Calculated properties

Bi2LaO3Cl3 [P4/nmm] by HSE06 -> calculated E_g 3.36 eV
half-Heusler IrHfSb by r2SCAN+rVV10 with the gap of HSE06, with independent particles -> optical constant k of the film at 248 nm 1.77, Re(ñ) of the film at 248 nm 3.19
OsCoRe3 [Ama2] by r2SCAN -> largest atomic magnetic moment 1.06 Bohr magnetons, magnetization 0.00 T, spin polarization ratio at the Fermi energy (absolute value) 0.00 %, energy advantage of parallel spin alignment over the best alternative arrangement -31 meV per magnetic atom
MoWSe4 [P-6m2], (10-15) surface plane by r2SCAN+rVV10 (remark: may be polar) -> E_surf 1.34 J/m^2
gold(I) bromide (AuBr) [F-43m] by Boltzmann transport with scattering in proportion to the density of states (r2SCAN's bands fitted to HSE06's, with spin-orbit coupling) -> Seebeck coefficient at 300 K and an electron concentration of 10²⁰ cm⁻³ with a scattering rate proportional to the density of states -3 uV/K, thermopower at p = 10²⁰ cm⁻³ and T = 300 K with a scattering rate proportional to the density of states 126 uV/K
GaAsHI [P3m1] by r2SCAN+rVV10 -> mean atomic volume 24.6 Å³ per atom
Si3O6I [R-3m] by HSE06 -> calculated E_g 2.91 eV
Te2Se [P2/c] by r2SCAN -> theoretical density 5.15 g cm⁻³, formation energy ΔE_cp relative to the most competing phases 39 meV/atom, cohesive energy 2.33 eV atom⁻¹
K4Rb2O [P21/m], (10-1) surface plane by r2SCAN (remark: perhaps lowered by a distortion) -> E_surf 0.11 J/m^2
TcH8As4O16 [P-1] by HSE06+D3 -> largest atomic magnetic moment 1.75 Bohr magnetons, magnetization 0.00 T, energy advantage of parallel spin alignment over the best alternative arrangement -3 meV per magnetic atom
La3LiSe4 [I4/mmm] by LAK -> heat of formation -2.00 eV atom⁻¹
Mo11Si5 [I422] by r2SCAN -> heat of formation -0.21 eV atom⁻¹
Nb3GdO6 [P6322] by r2SCAN -> bulk modulus B 168 GPa
BiTeI [R-3m] by HSE06 -> calculated direct gap E_g^dir 1.56 eV [experiment: BiTeI (P-3m1): band gap 0.38 eV]
Nb2TiB4 [Immm] by r2SCAN -> ρ_ph(300 K) along the best-conducting direction (r2SCAN) 8.23 micro-ohm cm, ratio of the largest to the smallest principal resistivity calculated with r2SCAN 1.28, ρ_ph(77 K) from Ziman's formula with r2SCAN 0.48 micro-ohm cm, phonon-limited temperature coefficient of resistivity α (r2SCAN, 300 K) 0.489 % per K, electron transport lifetime τ_tr at 300 K (Drude model, r2SCAN) 28.1 fs, intraband plasma energy at the r2SCAN level 4.26 eV
AlGaPt [F-43m] by r2SCAN -> bulk modulus B 141 GPa
Sc4Nd3CaTe8 [R-3m] by r2SCAN -> theoretical density 6.06 g cm⁻³, formation energy ΔE_cp relative to the most competing phases 58 meV/atom, density of states at the Fermi energy 0.67 per eV per atom
Ti2MgN3 [C2/m], double counting: following, bands: r2scan, kelvin: 600, wavelength: 633 by r2SCAN+DMFT at 600 K with no U on the anions -> energy gap of the paramagnetic phase in the DMFT optical-response calculation 0.0 eV, DMFT reflectance at 633 nm 13 %, α(633 nm) from DMFT 11.5 per μm, ∫σ_DMFT(ω)dω/∫σ_band(ω)dω for ħω below 0.5 eV 90 %, DMFT-calculated solar-weighted absorptance of the optically smooth metal 59 %, visible light transmittance of a 10 nm metal film (DMFT) 71 %
Lu2PtB3C3Bi [R3] by r2SCAN -> bulk modulus B 119 GPa
ReAlO4 [C2/m] by r2SCAN -> shear modulus 146 GPa, elastic modulus 369 GPa
Ca4Mg13Al12 [I-43m] by r2SCAN -> theoretical density 2.18 g cm⁻³, formation energy ΔE_cp relative to the most competing phases 41 meV/atom, cohesive energy 2.66 eV atom⁻¹, density of states at the Fermi energy 0.34 per eV per atom
ZnAlP2N5 [Cm] by HSE06 -> calculated E_g 3.94 eV
Mg2ScAsSe2 [P3m1], (01-13) surface by r2SCAN+rVV10 -> E_surf 0.76 J/m^2
Al2Co3Ge2 [R-3m] by r2SCAN -> mean atomic volume 12.6 Å³ per atom